At the harmonic transition-state theory on optB88-vdW//rev-vdW-DF2 level, the CH₃CO* → CH₃* + CO* reaction on nickel-terminated δ-Ni₂Si(100) (axes b < a < c) (remark: the same calculation in rev-vdW-DF2 missed its lab check on barriers) shows a log10(k_f/s⁻¹) at 200 °C of 3.7, a log10(k_f/s⁻¹) at 300 °C of 5.5, a log10(k_f/s⁻¹) at 400 °C of 6.7 and a log10 of the reverse reaction rate per site in s⁻¹ at unit coverages and 300 °C of 0.7.
According to harmonic transition-state theory on rev-vdW-DF2, the surface reaction HCOOH(ads) + Cl(ads) → HCOO(ads) + HCl(ads) on Mo(111) (remark: this method missed its lab check on barriers; freeing the products takes more than this barrier; no saddle, and the path may rise further; a reactant or product has no intact minimum) has a log10 k_fwd (s⁻¹ per site, unit coverages) at 200 °C of 1.1, a log10 k_fwd (s⁻¹ per site, unit coverages) at 300 °C of 3.0 and a log10 k_fwd (s⁻¹ per site, unit coverages) at 400 °C of 4.4.